Simulation summary

* ordered InP0.2As0.8 (Imm2, orthorhombic), (010) surface plane, t_film = 10.7 Å: r²SCAN+D3(BJ) IP 5.15 eV
* PH4Br (P4/nmm, tetragonal): r²SCAN+D3(BJ) volume per atom 12.7 Å³ per atom
* AgAuSn (F-43m, cubic): MS-B86bl density of states within about 0.4 eV of the Fermi energy 0.378 states/eV per atom
* IrPdSi2 (Pmc2_1, orthorhombic), (110) surface plane, t_film = 9.0 Å: BEEF-vdW (remark: doubtful: it includes the strain energy of another functional's geometry) specific surface energy 1.58 J/m^2